SbB2As3 [P-6m2] was studied in PBE+D3(BJ), where its density of states within about 0.4 eV of the Fermi energy equals 0.182 states/eV per atom. NbW₃S₄Se₄ [Pm, #6] (-1.5% uniaxial strain along [010]) was studied in r2SCAN+D3(BJ), where its density of states within about 0.4 eV of the Fermi energy equals 0.237 states/eV per atom, its strain energy equals 2.926 meV atom⁻¹ and its axial stress under uniaxial loading (tensile positive) equals -3.186 GPa. Within r²SCAN, NbV₃O₈ [Cm, #8] (spins ferromagnetic) is found to have a density of states within about 0.4 eV of the Fermi energy of 0.244 states/eV per atom, a spin polarization near EF of 99.93 % and a maximum spin magnetic moment on a single atom of 1.231 Bohr magnetons. Within GFN1-xTB (tight binding), ZrTi₃Se₈ [P4̄m2, #115] (-1% biaxial strain in the (100) plane) is found to have a density of states within about 0.4 eV of the Fermi energy of 0.986 states/eV per atom, a strain energy of 1.526 meV atom⁻¹ and an avg. in-plane stress (+ = tension) of -1.035 GPa. Within AM05, W3Mo5N8 [Pm] is found to have a density of states within about 0.4 eV of the Fermi energy of 0.381 states/eV per atom. CoNiSi₄ [C2/m, #12] (+4.5% shear strain between [010] and [001]) was studied in PBEsol, where its density of states within about 0.4 eV of the Fermi energy equals 0.185 states/eV per atom, its strain energy equals 7.355 meV atom⁻¹ and its shear stress equals 4.059 GPa. Ta₅W₂C₇ [R3̄m, #166] (+2% uniaxial strain along [1-100], other dimensions held) was studied in r²SCAN, where its density of states within about 0.4 eV of the Fermi energy equals 0.351 states/eV per atom, its strain energy equals 7.621 meV atom⁻¹ and its axial stress under uniaxial loading (tensile positive) equals 10.89 GPa. Al₃B₅As₈ [P3m1, #156] was studied in PBE+D3, where its density of states within about 0.4 eV of the Fermi energy equals 0.310 states/eV per atom. Within r²SCAN, Pt₄Ni₂CuAgAl₈ [Imm2, #44] is found to have a density of states within about 0.4 eV of the Fermi energy of 0.276 states/eV per atom. Within PBE, TaW3Si8 [C2/m] is found to have a density of states within about 0.4 eV of the Fermi energy of 0.211 states/eV per atom. Within PBE, Cu₂NiO₄ [Imma, #74] is found to have a density of states within about 0.4 eV of the Fermi energy of 0.690 states/eV per atom. Within LDA, ZrSnS₃Te [P3m1, #156] (-1.5% biaxial strain in the (0001) plane, other dimensions held) is found to have a density of states within about 0.4 eV of the Fermi energy of 0.263 states/eV per atom, a strain energy of 4.233 meV atom⁻¹ and an avg. in-plane stress (+ = tension) of -1.981 GPa. Ta₈CN₇ [Pm, #6] (+1.5% uniaxial strain along [100]) was studied in r²SCAN, where its density of states within about 0.4 eV of the Fermi energy equals 0.237 states/eV per atom, its strain energy equals 2.444 meV atom⁻¹ and its axial stress under uniaxial loading (tensile positive) equals 4.064 GPa. WMo₃N₄ [P6₃mc, #186] (at 5 GPa) was studied in r²SCAN, where its density of states within about 0.4 eV of the Fermi energy equals 0.375 states/eV per atom. Within PBE, Hf₃Ti₄N₇ [Immm, #71] (+2.4% shear strain between [100] and [010]) is found to have a density of states within about 0.4 eV of the Fermi energy of 0.389 states/eV per atom, a strain energy of 2.780 meV atom⁻¹ and a shear stress of 3.502 GPa. Nd₂MnO₄ [Fmmm, #69] was studied in PBEsol, where its density of states within about 0.4 eV of the Fermi energy equals 1.593 states/eV per atom and its maximum spin magnetic moment on a single atom equals 3.069 Bohr magnetons. Within WC, La₄Mn₃FeSi₄ [Pmm2, #25] (+1.5% biaxial strain in the (001) plane) is found to have a density of states within about 0.4 eV of the Fermi energy of 0.904 states/eV per atom, a spin polarization near EF of -38.24 % and a maximum spin magnetic moment on a single atom of 1.865 Bohr magnetons. Zr₃Pb₃C₄Ge₂ [P3m1, #156] was studied in rev-vdW-DF2, where its density of states within about 0.4 eV of the Fermi energy equals 0.422 states/eV per atom. Within LDA, K3W4O12 [Im-3m] (at 8 GPa) is found to have a density of states within about 0.4 eV of the Fermi energy of 0.163 states/eV per atom. NbWV₂O₈ [Imm2, #44] was studied in PBE, where its density of states within about 0.4 eV of the Fermi energy equals 0.460 states/eV per atom, its spin polarization near EF equals 32.75 % and its maximum spin magnetic moment on a single atom equals 1.677 Bohr magnetons. W₂GeSi₃ [I4₁md, #109] was studied in r2SCAN+rVV10 (remark: doubtful), where its density of states within about 0.4 eV of the Fermi energy equals 0.121 states/eV per atom. PbRuO₄ [P4̄2₁m, #113] (-3% biaxial strain in the (100) plane) was studied in PBEsol (remark: doubtful: the average over energy may be far from the value at the Fermi level itself, and can even change the other way), where its density of states within about 0.4 eV of the Fermi energy equals 0.447 states/eV per atom. TiMo₂SnS₈ [C2/m, #12] (+0.8% biaxial strain in the (001) plane) was studied in r²SCAN, where its density of states within about 0.4 eV of the Fermi energy equals 0.483 states/eV per atom, its strain energy equals 0.821 meV atom⁻¹ and its avg. in-plane stress (+ = tension) equals 0.963 GPa. Within LDA, NiMn₂Se₄ [Fd3̄m, #227] is found to have a density of states within about 0.4 eV of the Fermi energy of 0.674 states/eV per atom, a spin polarization near EF of -5.24 % and a maximum spin magnetic moment on a single atom of 2.878 Bohr magnetons.